Q: What does DFT (LDA) give for an isolated sheet of SnScSbTe4?
A: The calculated min. direct gap is 0.530 eV.